ordered GeSe0.25S0.75 (P-1), Cl interstitial defect (Cl_i), atomically ordered alloy, each species in equilibrium with its pure elemental phase by r2SCAN+rVV10 with HSE06 band edges (remark: a lower state may be missing; not converged with the cell's size; not checked against measurements) -> defect formation enthalpy with the Fermi energy at midgap 0.08 eV, most stable charge state with the Fermi level at midgap -1 e
luzonite Ga3AlAs4 (P-43m), B on Ga's site, an ordered alloy, with the pure elements as reservoirs by HSE06 (remark: not checked against measurements) -> defect formation enthalpy with the Fermi energy at midgap 1.72 eV, most stable charge state with the Fermi level at midgap 0.00 e, formation energy in the 0 charge state with the Fermi level at the valence band maximum 1.72 eV
ordered Mg0.75Cd0.25Te (P-43m), Zn-on-Mg substitution (Zn_Mg), atomically ordered alloy, each species in equilibrium with its pure elemental phase by r2SCAN+rVV10 with HSE06 band edges (remark: not checked against measurements) -> defect formation enthalpy with the Fermi energy at midgap 1.08 eV, most stable charge state with the Fermi level at midgap 0.00 e
stibnite Sb2S3 (Pnma), N interstitial defect (N_i), μ_i = μ_i(pure element) for every species by HSE06 (remark: a lower state may be missing; not checked against measurements) -> defect formation enthalpy with the Fermi energy at midgap 2.12 eV, most stable charge state with the Fermi level at midgap -1 e, formation energy in the +4 charge state with the Fermi level at the valence band maximum 0.36 eV, formation energy in the +3 charge state with the Fermi level at the valence band maximum 0.79 eV, formation energy in the -1 charge state with the Fermi level at the valence band maximum 3.04 eV, formation energy in the -3 charge state with the Fermi level at the valence band maximum 5.71 eV